When Si in the symmetric tilt Σ3(112)/[1-10] GB of fcc Ir (substituting on the most open Ir site, one solute atom per 0.72 nm²) is calculated with DFT-r2SCAN (remark: this method missed its lab check), the segregation energy from substitutional solution in bulk iridium (negative when the solute is bound) is -0.05 eV.
When Th at the Ir(111)‖3C-SiC(111) coincidence interface, SiC being Si-terminated (substituting on the most open Ir site, one solute atom per 0.77 nm², matched at 4:3 surface cells, rotated by 30°, SiC strained by 1.9% and 1.9%) is calculated with DFT-r2SCAN (remark: not checked against measurements; an idealized interface, with no sites tried inside the SiC), the segregation energy from substitutional solution in bulk iridium (negative when the solute is bound) is -1.76 eV.